Simulation summary

compound	case	functional	remark	core-level Hf 4f7/2 binding energy (from the vacuum level of the adsorbate-free surface, calibrated to one measured line) [eV]
hydroxylated (-111) surface of monoclinic HfO$_2$ with 2.3 terminal and 2.3 bridging OH groups per nm²	surface Hf atom (bonded to 6 O, and to O of the adsorbate; 1.8 Å below the adsorbate-free surface's top heavy atom; one of 2 alike) beside reacted hexafluoroacetylacetone (enol) (split into C5HF6O2 (on Hf) and H (on O)), surface coverage 0.76 nm⁻²	HSE06 ΔSCF on r²SCAN+rVV10 geometries	its lab check passed, but had no case like this; its calibration, in a metal, may not carry over; other products may be lower; less sure for a transition metal in a compound	21.47